First-principles data

## diamond(111), with one H on each top C atom, after adsorbing 2.3 HF per nm², 0.88 nm² surface cell
r²SCAN+rVV10 results
remark: a rebuilt layer, which a real surface needn't reach
average Bader charge on added H atoms coordinated to 1 F: 0.74 e
mean H-F bond length for added H bonded to 1 F: 0.939 Å

## initially bare tetragonal SrTiO3(001), TiO2-ended, after replacing 0.8 O per nm² by 2 Br each, 1.21 nm² cell
r²SCAN+rVV10 results
average Bader charge on added Br atoms coordinated to 1 Ti: -0.58 e
mean Br-Ti bond length for added Br bonded to 1 Ti: 2.412 Å